First-principles data

crystal; case; method; Zn–C distance (bond formed in the reaction) [Å]; MBO(Zn–C) for the bond formed during the reaction
an intermediate of the gas-phase ligand exchange B(CH2CH3)2(CH3) + Zn(C2H5)2 → B(CH2CH3)3 + Zn(C2H5)(CH3); singlet, with both the old and the new bonds; ωB97X-D3(BJ); 2.23; 0.33